First-principles data

the 180° domain wall on (100) in tetragonal KNbO3, at -2% biaxial strain across the polar axis / PBEsol (remark: not checked against measurements; the path didn't fully converge) / areal energy barrier for rigid domain-wall motion by one step: 170.7 mJ/m²
t-BaTiO3, 180° domain wall, (100) wall plane, at -2% biaxial strain across the polar axis / HSE06 on r2SCAN+rVV10 geometries (remark: not checked against measurements; may not be converged with the cell's length) / areal energy barrier for rigid domain-wall motion by one step: 130.6 mJ/m²
t-PbTiO3, 180° domain wall, (110) wall plane / HSE06 on r2SCAN+rVV10 geometries (remark: not checked against measurements; may not be converged with the cell's length) / areal energy barrier for rigid domain-wall motion by one step: 140.1 mJ/m²